| crystal | symmetry | system | method | result |
|---|---|---|---|---|
| TaVMoC2 | R3m | - | PET-OMat-S (machine-learned potential) | elastic constant C44 114.6 GPa; Poisson's ratio (Hill average) 0.286; longitudinal speed of sound in a polycrystal 6.488 km/s; transverse speed of sound in a polycrystal 3.551 km/s; elastic Debye temperature 521.4 K |
| orthorhombic Ba₂Sr₂MoRuO₈ | Amm2, no. 38 | biaxially strained by -2% in the (001) plane | DFT (PBE) | energy relative to the unstrained cell 11.62 meV/atom; mean in-plane stress, positive in tension -6.564 GPa |